DFT results

| crystal | space group | system | theory | result |
|---|---|---|---|---|
| CuAl2-type NiTa2 | - | Ni-site Ru, 1 in 8 | DFT (PBEsol) | density of states within about 0.4 eV of the Fermi energy 0.898 states/eV per atom |
| ZnNiCaSr | R3m, #160 | - | MACE-MPA-0 (machine-learned potential) | G_VRH 12.45 GPa; aggregate Young's modulus Y (VRH) 32.19 GPa; elastic constant C11 52.04 GPa; elastic constant C12 22.81 GPa; elastic constant C13 13.64 GPa; elastic constant C33 35.41 GPa |
| LaY2Sc3O9 | Cm | - | r2SCAN meta-GGA | lattice parameter a 13.68 Å; b-axis length 3.385 Å; length of lattice vector c 8.507 Å; crystallographic density Dx 5.093 g/cc; mean NN distance 2.139 Å; lattice parameter β (conventional cell) 99.53 deg |
| Ru2Mo | P3m1, #156 | Mo-site Mn (site 2 of 4), 25% Mn | DFT-LDA | density of states within about 0.4 eV of the Fermi energy 0.928 states/eV per atom |
| ordered Ge0.0625Si0.9375 | Pmm2, #25 | neutral Si vacancy (site 7 of 11), 32-atom cell | DFT (PBEsol) | average nearest-neighbor outward relaxation at the defect site -0.189 Å; displacement d_max of the most displaced host atom 0.241 Å |
| BiIn6Ag | P4/mmm, #123 | - | r2SCAN+SOC | density of states within about 0.4 eV of the Fermi energy 0.416 states/eV per atom |
| ZrMnPt2 | I4/mmm | (100) surface, 6.0 Å film | DFT-LDA | workfunction 4.10 eV |
| CuRuMo2 | P4mm, #99 | - | rev-vdW-DF2 | density of states within about 0.4 eV of the Fermi energy 0.963 states/eV per atom |
| GaInCdO4 | Cm, #8 | O-site H (next to 2 Cd, 1 Ga and 1 In), 1 in 16 | HSE06 hybrid DFT | computed width of the largest electronic gap close to EF 2.117 eV; computed energy gap between occupied and unoccupied states 0.000 eV |
| Y8BTe4S3 | R-3m, #166 | S-site C, 1 in 6 | HSE06 hybrid DFT | ΔE_sub 3.30 eV |
| Al2Ni6Y3 | Im-3m, #229 | Y-site Zr, 1 in 12 | HSE06 hybrid DFT | ΔE_sub 0.20 eV |
| B8PAs6Sb | Cm | neutral As vacancy (site 4 of 6), 32-atom cell | r2SCAN meta-GGA | average nearest-neighbor outward relaxation at the defect site -0.101 Å; displacement d_max of the most displaced host atom 0.674 Å |